First-principles data

[r2SCAN] La2CuZnAs2O2 (P-4m2): mean net atomic charge of La from Bader analysis = 2.01 e, mean net atomic charge of Cu from Bader analysis = 0.19 e, mean net atomic charge of Zn from Bader analysis = 0.52 e, mean net atomic charge of As from Bader analysis = -1.02 e, mean net atomic charge of O from Bader analysis = -1.34 e
[r2SCAN] GaZr2N (R3m): mean net atomic charge of Zr from Bader analysis = 1.50 e, mean net atomic charge of Ga from Bader analysis = -1.05 e, mean net atomic charge of N from Bader analysis = -1.94 e
[r2SCAN+rVV10] C8H16HgMnN12S8 (I-4): mean net atomic charge of Hg from Bader analysis = 0.62 e, mean net atomic charge of Mn from Bader analysis = 1.55 e, mean net atomic charge of C from Bader analysis = 0.79 e, mean net atomic charge of N from Bader analysis = -1.37 e, mean net atomic charge of H from Bader analysis = 0.47 e, mean net atomic charge of S from Bader analysis = 0.04 e
[r2SCAN+rVV10] Ga2SO9TeH2 (P21/m): mean net atomic charge of Ga from Bader analysis = 2.07 e, mean net atomic charge of H from Bader analysis = 0.63 e, mean net atomic charge of Te from Bader analysis = 2.52 e, mean net atomic charge of S from Bader analysis = 4.07 e, mean net atomic charge of O from Bader analysis = -1.33 e
[r2SCAN+rVV10] C32H16GeI4N8 (P-1): mean net atomic charge of Ge from Bader analysis = 2.02 e, mean net atomic charge of C from Bader analysis = 0.27 e, mean net atomic charge of N from Bader analysis = -1.35 e, mean net atomic charge of H from Bader analysis = 0.08 e, mean net atomic charge of I from Bader analysis = -0.25 e
[r2SCAN] RhRuHfMg (F-43m): mean net atomic charge of Mg from Bader analysis = 1.59 e, mean net atomic charge of Hf from Bader analysis = 1.57 e, mean net atomic charge of Ru from Bader analysis = -1.53 e, mean net atomic charge of Rh from Bader analysis = -1.62 e
[r2SCAN] Al3CuMg2 (P63/mmc): mean net atomic charge of Mg from Bader analysis = 1.56 e, mean net atomic charge of Cu from Bader analysis = -2.26 e, mean net atomic charge of Al from Bader analysis = -0.29 e
[r2SCAN] ZrPtCuIn (F-43m): mean net atomic charge of Zr from Bader analysis = 1.66 e, mean net atomic charge of Pt from Bader analysis = -1.66 e, mean net atomic charge of Cu from Bader analysis = -0.35 e, mean net atomic charge of In from Bader analysis = 0.35 e